Co4Pt5Ni(110) slab [P4/mmm], 7.5 Å thin film by AM05 => electron work function 4.99 eV
MnBiVO5 [P-1] by optB86b-vdW+U => maximum local spin moment 4.614 μ_B
Nb3Si2 [P4/mbm], Pt substituting for Si, 1 in 12 by DFT-PBEsol => energy of substitution 0.25 eV
FeCo2Ni2 [R-3m] by DFT-PBEsol => lowest zone-centre optic mode frequency (negative when imaginary) 93.75 cm^-1
Co3PtAl4 [R3] by DFT (r2SCAN) => bulk modulus B0 166 GPa
BaFeTeO6(11-20) slab [P312], 5.1 Å thin film by r2SCAN+rVV10 => CBM depth below vacuum 5.29 eV
δ-AuSn [P63/mmc], Pt substituting for Au, 1 in 16 by hybrid DFT (HSE06) => energy of substitution -1.04 eV
PdSnS4 [C2/m] by DD-PBE0 => computed widest DOS gap near the Fermi level EF 0.919 eV, computed energy separation between the highest filled and lowest empty states 0.919 eV
SnSb2Te4 [R-3m], Bi substitutional on Sn, sublattice concentration 1/4 by hybrid DFT (HSE06) => computed widest DOS gap near the Fermi level EF 0.357 eV, computed energy separation between the highest filled and lowest empty states 0.000 eV
Ba2Si [Pnma] by r2SCAN+D3(BJ) => volume 37.7 Å³/atom
CdAt2 [P-3m1] by PET-MAD-S 1.6 (machine-learned potential) (remark: doubtful: it includes the strain energy of another functional's geometry) => E_form -0.73 eV per atom
α-PbO2-type calcium dichloride, Na substitutional on Ca, sublattice concentration 1/8 by r2SCAN+D3(BJ)-ATM => total magnetic moment per cell 1 μ_B, maximum local spin moment 0.129 μ_B
Tl2MnCl2Br4 [I4/mmm], (101) surface, 17.1 Å film by HISS => maximum local spin moment 3.549 μ_B
Ga5AlP5As [P1], neutral P vacancy (site 5 of 5), supercell of 24 atoms by hybrid DFT (HSE06) => computed energy separation between the highest filled and lowest empty states 0.000 eV
Hf8CN7 [P2/m], neutral N vacancy (site 3 of 5), 32-atom host supercell, chemical potentials taken from the elemental phases by r2SCAN+D3(BJ)+SOC (remark: doubtful: it includes the strain energy of another functional's geometry) => E_f 3.93 eV
BaNi4O8 [R-3m], Sn substituting for Ni (site 1 of 2), 1 in 8 by DFT-PBEsol => unit cell dimension a 5.760 angstrom, unit-cell parameter c 18.68 angstrom, mean dopant-site bond length (CN = 6) 2.044 angstrom, ΔV/V (per-atom volumes) 4.544 %
Y2CuTe, (010) film, about 11 Å thick (on the ordered crystal's own axes) by DFT-PBEsol => electron work function 3.84 eV
DyTi2Ga4 [I4/mmm] by DFT (r2SCAN) (remark: doubtful: it includes the strain energy of another functional's geometry) => E_form -0.58 eV per atom
Zr5Co2Ga [I4/mcm], Sn substituting for Ga, 1 in 4 by r2SCAN+rVV10 => density of states N(E) averaged over approximately EF ± 0.4 eV 1.014 states/eV per atom
BaPdNiZn [R3m] by DFT-PBEsol => lowest zone-centre optic mode frequency (negative when imaginary) 50.81 cm^-1
NaLiTa2S4 [P-3m1] by DD-RSH-CAM => computed widest DOS gap near the Fermi level EF 1.267 eV, computed energy separation between the highest filled and lowest empty states 1.267 eV
RhNbO4(010) slab [P2/c], 5.7 Å thin film by DFT (r2SCAN) => surface energy γ 1.54 J m⁻²
indium gallium zinc oxide [R3m], Pb substitutional on In, sublattice concentration 1/4 by r2SCAN+rVV10 (remark: doubtful: the k-mesh, or the interpolation on it, may be too coarse) => total magnetic moment per cell 0.125 μ_B, maximum local spin moment 0.026 μ_B
FeCo4Pd5 [Pmmm] by DFT-PBEsol => total magnetic moment per atom 1.22 μ_B/atom